Computed values

hybrid DFT (HSE06) gives Li on Ga's site next to Sn on Ga's site in β-Ga2O3 (C2/m) (charge +1, spin 1, on the Ga site with 4 O at a mean 1.84 Å and the Ga site with 6 O at a mean 2.00 Å, about Cs symmetry, nucleus: Ga with 4 O at 1.82 to 1.86 Å, 3.3 Å from the atom with the most spin) a quadrupole coupling eQVzz/h of ⁶⁹Ga of -18.6 MHz, a field-gradient asymmetry η of 0.75, a net spin on the atom (in its Voronoi cell) of -0.003 electrons, a net s spin on the atom (in its PAW sphere) of -0.002 electrons, a net p spin on the atom (in its PAW sphere) of -0.003 electrons and a net d spin on the atom (in its PAW sphere) of 0.001 electrons.
PBEsol on HSE06 geometries predicts that the Fe–As complex (FeGa–AsN) in GaN (charge +1, spin 2, about C3v symmetry, nucleus: Ga with 4 N at 1.94 to 2.00 Å, 4.66 Å from the atom with the most spin) (remark: may be spin-contaminated) has a quadrupole coupling eQVzz/h of ⁶⁹Ga of 12.2 MHz and a net spin on the atom (in its Voronoi cell) of 0.002 electrons.